Computed values

We ran HSE06 hybrid DFT on CoNiLu2O6 [P2_1/c] and found that its calculated min. direct gap is 2.49 eV and its theoretical density is 9.06 g/cc.
We ran GW (G0W0@r²SCAN) on LiBF4 [Cmcm] and found that its calculated band gap is 14.62 eV.
When FeMoBr2Cl4 [C2/c] is calculated with r²SCAN+U+rVV10, the highest magnetic moment on any atom is 4.01 Bohr magnetons, the magnetization is 0.00 T and the energy gain of the FM state over the most stable alternative spin configuration is -41 meV per magnetic atom.
We ran r2SCAN meta-GGA on ZnEu [Pm-3m] and found that its compression modulus is 37 GPa.